{"compound": "O-site F dopant in low-density a-InGaZnO4 (5.53 g/cc)", "system": "Fermi level at the conduction band minimum, against ½F2 and ½O2", "method": "HSE", "remark": "a learned potential made the glass; not checked against measurements", "standard deviation over sites of the formation energy (charge +1) [eV]": 0.40}